Simulation summary

According to r2SCAN+rVV10 with HSE06 band edges, the Fm-3m Cu (111)/P-3m1 Mg3Sb2 (10-11) interface, coincidence cell 2 (remark: this method failed a lab check: a barrier's change between two metals on one substrate) has an electron barrier of 0.0355 eV and a hole barrier of 0.482 eV. At the r2SCAN+rVV10 level, TiS3 monolayer contacted by Ta (110) (remark: the sheet didn't stay whole) shows a unrelaxed work of separation of 6.54 J/m², a spacing of 1.90 Å, a work function of the contact of 4.99 eV and a change of vacuum level on adding the sheet of -0.185 eV. According to HSE06 with spin–orbit coupling, In0.125Al0.6875Ga0.1875P0.625Sb0.375/Al0.5625Ga0.4375As on GaAs(001) has an electron barrier from the first layer into the second of 0.219 eV, a hole barrier from the first layer into the second of 0.480 eV, a computed first layer's gap of 1.26 eV and a computed second layer's gap of 1.96 eV. At the r2SCAN+rVV10 level, P63/mmc MgMoN2 (10-10)/Pnnm InS (101) shows a work of separation of 1.23 J/m², a shortest distance across of 2.54 Å and an interface dipole of -0.390 eV. At the r2SCAN+rVV10 with HSE06 band edges level, the P-4m2 InGaP2 (001) [zincblende (100)]/Pnma BiCuS2 (001) heterojunction shows a valence offset (film less substrate) of 0.929 eV and a conduction offset (film less substrate) of 1.51 eV. According to r2SCAN+rVV10, Pnnm InS (101)/P63/mmc MoTe2 (0001) has a work of separation of 0.404 J/m², a shortest distance across of 3.37 Å and an interface dipole of 0.309 eV. At the r2SCAN+rVV10 with HSE06 band edges level, the Pnma LaGaO3 (001)/Pnma CaMnO3 (001) heterojunction shows a valence offset (film less substrate) of -0.0476 eV and a conduction offset (film less substrate) of 3.55 eV. At the r2SCAN+rVV10 with HSE06 band edges level, R-3m NaScO2(0001) on I-42d CuInS2(101) shows a valence offset (film less substrate) of 0.213 eV and a conduction offset (film less substrate) of 4.81 eV. According to r2SCAN+rVV10, Pnna BiTaO4(110) on P63/mmc BN(0001) has a work of separation of 0.242 J/m², a shortest distance across of 2.51 Å and an interface dipole of 0.148 eV. According to r2SCAN+rVV10, Pm-3n V3Sb (111)/I41/amd Sn (101) has a work of separation of 2.84 J/m², a shortest distance across of 2.66 Å and a contact potential of -0.176 eV. At the r2SCAN+rVV10 level, I4/mmm NbGa3 (001)/Cc Ga2Se3 (010) (remark: this method failed a lab check: work of separation) shows a work of separation of 1.10 J/m². According to r2SCAN+rVV10, P21/c As2Se3 (010)/P4mm BaTiO3 (210) has a work of separation of 0.669 J/m², a shortest distance across of 1.82 Å and an interface dipole of 2.59 eV. At the r2SCAN+rVV10 level, Pnma NdGaO3 (110)/Pnnm FeP2 (010) shows a work of separation of 1.60 J/m², a shortest distance across of 1.58 Å and an interface dipole of -1.32 eV. According to r2SCAN+rVV10 with HSE06 band edges, a bilayer with In2Se3-oct on top of GeSe (remark: unreliable, as it has next to no gap) has an electron barrier from the lower sheet into the upper of -1.56 eV. According to r2SCAN+rVV10, Fm-3m Pb (111)/P-3m1 CaZn2P2 (0001) has a shortest distance across of 2.89 Å and an interface dipole of -0.252 eV. According to r²SCAN, PdIn/CdZnTe2 (001) has an interface energy of 0.716 J/m². At the r²SCAN level, Ba2HfO4 in I4/mmm shows an energy given off on taking up solid Cu of 0.00 eV per Cu atom and a mass that the first step takes up as Cu of 0.0 %. According to r2SCAN+rVV10, P63/mcm Nb5N6 (10-10)/I4/mmm In (001), coincidence cell 2 has a work of separation of 2.21 J/m², a shortest distance across of 2.47 Å and a contact potential of -0.561 eV. At the r2SCAN+rVV10 with HSE06 band edges level, the Na (110)/KBr (001) (rock salt structure) interface shows an electron barrier of 0.947 eV. At the r2SCAN+rVV10 with HSE06 band edges level, antimonene monolayer contacted by Sn (100) (remark: this method failed a lab check: a barrier's change between two contacts, against spectra) shows an electron barrier of 0.720 eV and a hole barrier of 0.750 eV. According to r2SCAN+rVV10 with HSE06 band edges, the P-3m1 MgBe2N2 (0001)/I4/mmm SrO2 (001) heterojunction has a valence offset (film less substrate) of 1.48 eV and a conduction offset (film less substrate) of 2.20 eV. At the r2SCAN+rVV10 level, Pm-3m SrMg (100)/Fm-3m MgO (100) shows a shortest distance across of 2.17 Å and an interface dipole of 1.37 eV. At the r2SCAN+rVV10 level, R-3 ZnSnF6 (11-20)/P42/mnm MgF2 (100) shows a work of separation of 0.909 J/m², a shortest distance across of 1.97 Å and an interface dipole of 0.557 eV. According to r²SCAN, Ga3W in contact with a-Al2O3 (remark: a learned potential made the glass) has a work function of the parted electrode of 4.30 eV and a unrelaxed work of separation of 0.809 J/m². At the r²SCAN level, the (1 0 0) surface plane of Ba3 Ga4 O9 in P-1, no. 2 shows a surface energy of 0.69 J/m2. According to r2SCAN+rVV10, Im-3m Mo (110)/R-3m GeSb2Te4 (0001) (remark: this method failed a lab check: work of separation) has a work of separation of 1.88 J/m². According to r2SCAN+rVV10 with HSE06 band edges, the Pnma YCuS2 (100)/Cmcm SnSe (010) heterojunction has a valence offset (film less substrate) of -1.40 eV and a conduction offset (film less substrate) of 0.759 eV. According to r2SCAN+rVV10, R-3m RbTbSe2 (10-14)/Pn-3m Cu2O (110) has a shortest distance across of 2.23 Å. According to r2SCAN+rVV10, Pmc21 AlInN2 (010) [wurtzite (10-10)]/P3121 Se (10-10) has a work of separation of 0.987 J/m², a shortest distance across of 1.81 Å and an interface dipole of -0.336 eV. According to r2SCAN+rVV10 with HSE06 band edges, the Fm-3m Au (111)/Fd-3m ZnRh2O4 (111) interface (remark: this method failed a lab check: a barrier's change between two metals on one substrate) has an electron barrier of 1.78 eV and a hole barrier of 1.15 eV. According to r2SCAN+rVV10, Pm-3m ZrRh3 (100)/Fm-3m NdSb (100) has a work of separation of 2.81 J/m², a shortest distance across of 2.57 Å and a contact potential of 0.800 eV. According to HSE06 with r2SCAN's spin-orbit shift, a bilayer with Bi2Te2Se on top of MoTeS has a computed lower sheet's gap of 1.49 eV.